Calculated properties

ordered BeCdS0.5Te1.5 in Pmm2
functional: PBEsol
hole conductivity effective mass (directional harmonic mean): 0.263 m0